Simulation summary

PBE gives copper indium gallium sulfide (Cu2InGaS4) in I-4 an atomic volume of 20 Å³/atom.

MACE-MPA-0 (machine-learned potential) predicts that BaSc2ZrO6 in P21/c has an atomic volume of 16 Å³/atom.

r2SCAN predicts that YScTaNbO8 in P2 has an atomic volume of 12 Å³/atom.

optB88-vdW predicts that WMoSi4 in Cmme (-1% biaxial strain in the (010) plane) has an atomic volume of 14 Å³/atom.